{"formula": "ordered Sc0.5In0.5N", "sg": "R-3m", "case": "uniaxial strain ε = +0.8% along [0001]", "xc": "PBEsol", "direction-averaged hole mass m_h (harmonic mean) [m_e]": 0.405, "strain energy [meV per atom]": 0.715, "σ_uniaxial (tensile > 0) [GPa]": 2.537}